DFT results

[r2SCAN meta-GGA] SrGa2Sn2 (space group I4/mmm): reflectivity at 450 nm = 65 %, reflectivity at 550 nm = 62 %, reflectivity at 633 nm = 60 %, reflectivity at 650 nm = 59 %
[r2SCAN meta-GGA] YbPtIn4 (space group Cmcm): reflectivity at 450 nm = 64 %, reflectivity at 550 nm = 65 %, reflectivity at 633 nm = 63 %, reflectivity at 650 nm = 63 %
[r2SCAN meta-GGA] Sc3Zr3MnTe2 (scandium zirconium manganese telluride) (space group P-62m): reflectivity at 450 nm = 44 %, reflectivity at 550 nm = 47 %, reflectivity at 633 nm = 50 %, reflectivity at 650 nm = 50 %
[r2SCAN meta-GGA] intermetallic BaAg4In (space group F-43m): reflectivity at 450 nm = 61 %, reflectivity at 550 nm = 71 %, reflectivity at 633 nm = 66 %, reflectivity at 650 nm = 65 %
[r2SCAN meta-GGA] intermetallic ZrZnAl (space group P-6m2): reflectivity at 450 nm = 42 %, reflectivity at 550 nm = 47 %, reflectivity at 633 nm = 50 %, reflectivity at 650 nm = 51 %
[r2SCAN meta-GGA] intermetallic TiRh2Zn (space group P4/mmm): reflectivity at 450 nm = 62 %, reflectivity at 550 nm = 56 %, reflectivity at 633 nm = 55 %, reflectivity at 650 nm = 55 %
[r2SCAN meta-GGA] Sc4RuAl (space group F-43m): reflectivity at 450 nm = 56 %, reflectivity at 550 nm = 57 %, reflectivity at 633 nm = 54 %, reflectivity at 650 nm = 53 %
[r2SCAN meta-GGA] intermetallic ScPtAl (space group Pnma): reflectivity at 450 nm = 48 %, reflectivity at 550 nm = 50 %, reflectivity at 633 nm = 52 %, reflectivity at 650 nm = 53 %